## ferroelectric orthorhombic (Pca2_1) HfO2(001) sandwiched between short-circuited Si-terminated MoSi2(001) electrodes, 8 cation planes thick, tetragonal MoSi2 strained to fit the film, abrupt single-domain model, polarization counted from cubic fluorite
r2SCAN+rVV10 results
remark: not checked against measurements
out-of-plane polarization in the film's middle as a share of the bulk's: 114 %

## silanol-terminated SiO2 (α-cristobalite, (101) face) with 4.9 single ≡Si–OH sites per nm², C atom (in a molecule with no bond to the surface; bonded to 2 H and 2 C) of intact adsorbed (3-aminopropyl)triethoxysilane, θ = 0.61 nm⁻²
r2SCAN ΔSCF on r2SCAN+rVV10 geometries results
remark: its lab check passed, but had no case like this
core-level C 1s binding energy (from the vacuum level of the adsorbate-free surface, calibrated to one measured line): 290.64 eV

## F-terminated amorphous Al2O3 (7.2 F nm⁻²), reaction Ru(tmm)(CO)3 → Ru(tmm)(CO)2* + CO (Ru(tmm)(CO)3 = tricarbonyl(trimethylenemethane)ruthenium), A = 1.11 nm² per cell
rev-vdW-DF2//r2SCAN+rVV10 results
remark: not checked against measurements; one patch of a glass that a learned potential made; the slab has a lower form
reaction energy (from the separated reactants to the adsorbed products): 0.49 eV
reaction energy (from the separated reactants to the separated products): 0.64 eV
desorption energy of the gaseous product: 0.15 eV

## CH3C(CH2)O* + O* -> CH3C(CH)O* + OH* on Mo (110)
r2SCAN+rVV10//rev-vdW-DF2 results
remark: the same calculation in rev-vdW-DF2 missed its lab check
activation barrier from the separately adsorbed reactants: 1.37 eV

## rutile-type TiO2 with 1 Gd and 1 Ta substituted on the Ti sublattice per 8-formula-unit cell, most stable configuration found, cell and ions fully relaxed, P1 symmetry, ideal rutile axes (a ≤ b)
LDA results
remark: the same calculation in r2SCAN+rVV10 missed its lab check; the cell is polar, so this may be a frozen ferroelectric's response; undoped rutile TiO2 comes out much too soft
soft-mode frequency along a: 38 cm-1
soft-mode frequency along b: 38 cm-1
soft-mode frequency along c: 87 cm-1
soft-mode share of the ionic permittivity along a: 0.24
soft-mode share of the ionic permittivity along b: 0.30
soft-mode share of the ionic permittivity along c: 0.22

## δ-ZnCl2 (100) slab, reaction Zn(OCH3)* + Cl* + CH3OH(g) → Zn(OCH3)2* + HCl(g) at a top Zn atom (originally bonded to 4 Cl), surface area of 1.82 nm² per cell
RPBE//r2SCAN+rVV10 results
remark: not checked against measurements
reaction energy of the ligand's uptake: 0.70 eV

## an extra Mg atom in amorphous WN, relaxed from the largest voids, mean over sites
r²SCAN results
remark: not checked against measurements; a learned potential made the glass; the glass settled further at some sites
solution energy (against bulk Mg): -1.29 eV

## polar orthorhombic (Pca21) HfO2 with Al on 12.5% of the cation sites and compensating vacancies on 3.12% of the O sites, (001) film at +2% biaxial strain, one quasi-random Hf28Al4O62 cell, single domain, axis 1 the long one and 3 along the polarization as counted from fluorite
GGA-PBEsol results
remark: not checked against measurements; a more distorted form of the stress-free polar phase is lower
piezoelectric constant d33,f of a clamped film (along its normal): -10.03 pm/V

## gaseous TiMeCl2, name: dichloro(methyl)titanium
ωB97X-D3(BJ) results
Ti-C distance: 2.056 Å
Ti-Cl distance (center to ligand): 2.213 Å
C-Ti-Cl angle: 116 degrees
Cl-Ti-Cl angle: 129 degrees

## Σ29 (520)[001] symmetric tilt grain boundary in CsCl-type IrAl
LAK + Landauer transport results
remark: the same calculation in r2SCAN missed its lab check on pure metals' clean boundaries
specific resistance: 13.7 fΩ m²
mean electron reflection probability: 79.5 %
Landauer conductance per area: 0.05812 ×10¹⁵ S/m²

## hydroxylated anatase TiO2(001) surface (4.7 terminal OH/nm²), Hf atom (in C8H25HfN4; bonded to 4 N, and to 2 O of the surface) of reacted Hf(NMe2)4 (turned into C8H25HfN4 (with H from the slab, on O and Ti)), θ = 0.78 nm⁻²
r2SCAN ΔSCF on r2SCAN+rVV10 geometries results
remark: not checked against measurements; the real surface's full reconstruction is left out; other products may be lower; less sure for a transition metal in a compound
core-level Hf 4f7/2 binding-energy shift (relative to Hf bonded to 4 N in gaseous Hf(NMe2)4): 1.21 eV
initial-state part of the Hf 4f7/2 shift (relative to Hf bonded to 4 N in gaseous Hf(NMe2)4): 2.27 eV
final-state (screening) part of the Hf 4f7/2 shift (relative to Hf bonded to 4 N in gaseous Hf(NMe2)4): -1.06 eV

## dissociative electron attachment to gas-phase YH2 yielding H⁻ and YH
B2GP-PLYP-D3(BJ)//ωB97X-D3(BJ) results
remark: not checked against measurements
thermochemical threshold energy at 0 K: 2.01 eV

## amorphous MoO3 with an OH density of 4.1 nm⁻², as a model of native Mo oxide, reaction [C4H9O3P]H* + HfCl4 → [C4H9O3P]HfCl3* + HCl at a full inhibitor layer of butylphosphonic acid (bound by BuPO3H2 + OH* → PC4H10O3* + H2O; 3.4 per nm²), less one molecule per cell,, A = 1.46 nm² per cell
rev-vdW-DF2//r2SCAN+rVV10 results
remark: not checked against measurements; a structure isn't fully relaxed; one patch of a glass that a learned potential made; the reference layer relaxed to a lower form
reaction energy (from the separated reactants to the separated products): -0.92 eV

## wurtzite GaN alloyed with Er at 41.7% of the cation sites, 0 GPa, Ga28Er20N48 quasirandom supercell, single configuration, one polar domain
GGA-PBEsol results
remark: not checked against measurements
elastic constant C11: 217 GPa
elastic constant C12: 120 GPa
elastic constant C13: 116 GPa
elastic constant C33: 181 GPa
elastic constant C44: 58 GPa

## SiGe (F-43m) with 6.25% of the Ge atoms replaced by In (1.5×10²¹ cm⁻³), neutral dopants arranged periodically in an ordered alloy, cell fixed to the undoped r2SCAN cell
r²SCAN results
remark: not checked against measurements
mean linear lattice strain if the cell were freed: 0.510 %
linear lattice strain per dopant density: 3.48 Å³
calculated change in the band gap from the dopants' lattice strain alone: 0.024 eV

## W, migration of the Al_W–Va_W pair, path: the lowest for long-range travel
RPBE results
migration barrier: 1.88 eV

## Ti on Al's site in a stack of amorphous Al2O3 between TiN(001) electrodes, 2.0 Å off the electrode's outermost plane at interface 1, site: 4 O, 8.6×10¹³ per cm²
LAK results
remark: one site in one model; the defect moves or rebonds away from this site; includes a wider rearrangement of the stack; not checked against measurements
formation energy at the electrode's Fermi level (against hcp Ti and fcc Al): 0.52 eV

## Si4O5N2 with an amorphous structure, one Xe atom, at one cell's limiting aperture, a ring window of 8 Si, 3 N and 5 O atoms, centered 1.74 Å from the closest atom of the undeformed glass, nearest contact Xe–O 2.68 Å
r2SCAN+rVV10 results
remark: a learned potential made the glass
length of the hop over the barrier: 6.7 Å
largest net move of an atom of the glass in the hop over the barrier: 0.3 Å
barrier of that single hop from its shallower side (at coarser settings): 2.12 eV
barrier of that single hop from its deeper side (at coarser settings): 2.35 eV

## splitting of a free TaCl4I molecule into neutral TaCl3I and Cl fragments
CCSD(T)//ωB97X-D3(BJ) results
remark: not checked against measurements
bond dissociation energy at 0 K: 3.54 eV

## perovskite-type SrTiO3 in which yttrium replaces 3 of the strontium atoms and aluminum replaces 3 of the titanium atoms in 8 formula units, space group P1, single quasi-random configuration, relaxed stress-free cell, referred to pseudocubic axes a ≤ b ≤ c
PBEsol on r2SCAN+rVV10 geometries results
remark: not checked against measurements
mean Born effective charge of O along a: -2.77 e
mean Born effective charge of O along b: -2.78 e
mean Born effective charge of O along c: -2.74 e

## gas-phase RhCl⁺ production via e⁻ + RhCl(CO) → RhCl⁺ + CO + 2e⁻
ωB97M-V//ωB97X-D3(BJ) results
remark: not checked against measurements; a ground state's spin is unsure
thermochemical threshold energy at 0 K: 10.72 eV

## 4H-SiC (space group P6₃mc) in which Te replaces 2.08% of the C atoms (1.0×10²¹ cm⁻³), periodic array of neutral dopants, site beside 4 Si (hexagonal), at the undoped r2SCAN lattice, site symmetry m, no spin-orbit coupling
HSE06 on r2SCAN geometries results
remark: not checked against measurements; another form is close in energy, and other methods may prefer it
shift on doping of the lowest level into which the valence band edge splits: -0.411 eV
spectral weight of the lowest level into which the valence band edge splits: 13 %
shift on doping of the second-lowest level into which the valence band edge splits: 0.055 eV
spectral weight of the second-lowest level into which the valence band edge splits: 45 %
shift on doping of the third-lowest level into which the valence band edge splits: 0.207 eV
spectral weight of the third-lowest level into which the valence band edge splits: 32 %

## the gas-phase reaction Al(tBu)Cl2 → AlCl2 + tBu
PBE0-D3(BJ) results
remark: not checked against measurements
bond dissociation enthalpy at 298 K: 274.0 kJ/mol
reaction entropy at 298 K and 1 bar: 175 J/(mol K)

## process e⁻ + Pt(OAc) → Pt⁻ + OAc (DEA, gas phase)
ωB97M-V//ωB97X-D3(BJ) results
remark: not checked against measurements; unsure, as CCSD(T) disagrees
thermochemical threshold energy at 0 K: 1.33 eV